First-principles data

Zr2Hf3S6Te4 in P1, neutral vacancy on the sulfur sublattice (V_S) (site 4 of 6), cell size N_atoms = 30 by r2SCAN meta-GGA => electronic density of states near the Fermi level (within about 0.4 eV) 0.376 states/eV per atom
Heusler AlRu2Nb, silver substituting for aluminum (Ag_Al), with 25% silver by DFT-LDA => electronic density of states near the Fermi level (within about 0.4 eV) 0.536 states/eV per atom
W2Nb2S5Te3 in P3m1 by HSE06+D3(BJ) => electronic density of states near the Fermi level (within about 0.4 eV) 0.389 states/eV per atom
ZnPt8La3 in Cm, neutral vacancy on the lanthanum sublattice (V_La) (next to 1 La, 12 Pt and 3 Zn), pure-element reservoirs, 36-atom supercell by r2SCAN meta-GGA => energy of formation 2.25 eV
CsMg2Zn2As3 in P-4m2, neutral As vacancy (4-fold site), 32-atom cell, from the pure elements by HSE06 hybrid DFT (remark: doubtful: it includes the strain energy of another functional's geometry) => energy of formation 2.67 eV
InPd3Mg4 in P4/mmm, neutral vacancy on the indium sublattice (V_In), pure-element reservoirs, 32-atom supercell by GGA-PBEsol (remark: doubtful) => energy of formation 0.54 eV
CuC4N2H4Cl2, mercury substituting for copper (Hg_Cu) in a sheet, 1/4 substitution by HSE06 hybrid DFT => cell length a 3.867 Å, cell length b 7.106 Å, distance between the outermost atomic planes 4.039 Å, average distance from the dopant site to its 2 nearest neighbors 2.435 Å, ΔA_atom/A_atom 4.192 %
BiCa2As in P4/mmm, neutral bismuth-on-arsenic antisite (Bi_As), pure-element reservoirs, 32-atom supercell by DFT-LDA (remark: doubtful: it includes the strain energy of another functional's geometry) => energy of formation 0.49 eV
Al2Ga3In3Sb8 in Cm, neutral vacancy on the gallium sublattice (V_Ga) (site 1 of 3), cell size N_atoms = 48 by HSE06 hybrid DFT => calculated energy separation between the highest filled and lowest empty states 0.000 eV
AgPdAuSn4 in P2/m by r2SCAN meta-GGA => mean separation ⟨d⟩ between palladium and its 8 closest neighbors 2.804 Å, mean separation ⟨d⟩ between silver and its 8 closest neighbors 2.873 Å
ZnRu2Cr in P4/mmm by DFT-LDA (remark: doubtful: it includes the strain energy of another functional's geometry) => formation energy per atom 0.05 eV/atom
GaAlSeS in P3m1, sheet, 1 layer by DFT-LDA => calculated band gap Eg 1.89 eV
chromium nitride(11-20) surface in P63/mmc, thickness t = 6.6 Å by r2SCAN meta-GGA (remark: doubtful) => total magnetic moment per atom 0.51 μB/atom
Zn3BeTe4 in P-4m2, antimony substituting for tellurium (Sb_Te) (next to 2 Be and 2 Zn), 1/16 substitution by GGA-PBEsol => calculated largest spacing between adjacent energy levels near the Fermi level 1.418 eV, calculated energy separation between the highest filled and lowest empty states 0.000 eV
ScTi7Mo2Al6 in C2 by GGA-PBEsol => mean atomic volume 16.0 Å³ per atom
TiZrRb4Sb4 in I222 by GGA-PBEsol (remark: doubtful: the gap is so narrow that the bands may be inverted) => me* 2.56 m₀
VTi3C2N2(010) surface in Cm, thickness t = 7.4 Å by r2SCAN meta-GGA => surface energy γ 3.18 J/m²
MnGaGe in P4/nmm, Na substituting for Ge, 1 in 8 by r2SCAN meta-GGA => ΔE_sub 1.48 eV
BiCu3Ba2O6(101) surface in P4/mmm, thickness t = 7.3 Å by r2SCAN meta-GGA => calculated band gap Eg 0.00 eV
YInSe3 in R3c, (11-20) surface, 10.6 Å film by vdW-DF-C09 => VBM depth below vacuum 5.85 eV
lead zirconate(100) surface in P21/c, thickness t = 13.9 Å by HSE06 hybrid DFT => VBM depth below vacuum 5.83 eV
Ba2Zn3In4Sn in P-4m2 by optB88-vdW => electronic density of states near the Fermi level (within about 0.4 eV) 0.376 states/eV per atom
GaSrSi(11-20) surface in P-6m2, thickness t = 16.6 Å by HSE12s (remark: doubtful: it includes the strain energy of another functional's geometry) => surface energy γ 0.80 J/m²
RbKAu2S2 in Amm2, As substituting for S (6-fold site), 1 in 8 by HISS => calculated energy separation between the highest filled and lowest empty states 1.538 eV, total magnetization of the cell 1 Bohr magnetons, largest on-site spin moment 0.369 Bohr magnetons
Al6NiCo in P-6m2, zinc substituting for aluminum (Zn_Al) (next to 3 Ni), with 16.7% zinc by r2SCAN meta-GGA => cell length a 4.131 Å, unit cell dimension c 7.464 Å, average distance from the dopant site to its 3 nearest neighbors 2.385 Å, per-atom volume change ΔV/V0 -0.660 %
CuZrGe2 in P4/nmm by r2SCAN meta-GGA => electronic density of states near the Fermi level (within about 0.4 eV) 0.363 states/eV per atom
gallium(II) sulfide in C2/m, neutral vacancy on the gallium sublattice (V_Ga) (site 1 of 3), supercell size: 36 atoms, chemical potential limit: S-rich by r2SCAN+D3(BJ) => energy of formation 1.87 eV
MgHg2S3 in Imm2, (010) surface, 6.1 Å film by revTPSS => electron affinity (EA) 4.22 eV
SnSi3C2Ge2 in Fmm2, neutral Si interstitial, 32-atom cell, from the pure elements by HSE06 hybrid DFT (remark: doubtful: it includes the strain energy of another functional's geometry) => energy of formation 1.91 eV
GaIn4N5 in Imm2 by rev-vdW-DF2 (remark: doubtful: it includes the strain energy of another functional's geometry) => formation energy per atom -0.09 eV/atom
anticotunnite lithium oxide(001) surface, thickness t = 11.7 Å by r2SCAN meta-GGA => surface energy γ 0.71 J/m²
In8AgCa2 in P4/mmm, zinc substituting for indium (Zn_In) (site 2 of 3), 1/32 substitution by HSE06 hybrid DFT => electronic density of states near the Fermi level (within about 0.4 eV) 0.373 states/eV per atom